| Formula | Symmetry | Method | Density of states within about 0.2 eV of the Fermi level [states/eV per atom] |
|---|---|---|---|
| TaV2C2 | R-3m | r2SCAN-L | 0.534 |